First-principles data

HSE predicts that migration of the Ni interstitial in theta-Al$_{2}$O$_{3}$ (path: the lowest for long-range travel along one line, charge +2) (remark: a rival form or path lies close; the supercell may bias an open shell's anisotropy; not checked against measurements) has a biaxial strain sensitivity of the activation energy for migration, (001) plane, tension positive of -156 meV/% and a slope of the hopping barrier versus tensile strain for uniaxial loading along [100] of -30 meV/%. GGA-PBEsol gives migration of the Ti interstitial in bromellite (BeO) (path: the lowest for long-range travel within one plane, charge +2) (remark: the supercell may bias an open shell's anisotropy; not checked against measurements) a biaxial strain sensitivity of the activation energy for migration, (001) plane, tension positive of 57 meV/%, a lowest (signed) strain coefficient of the migration energy among orientations, under uniaxial tension along [100] of -21 meV/% and a maximum strain derivative of the migration barrier over orientations, uniaxial stress along [100] (tensile strain positive) of 62 meV/%.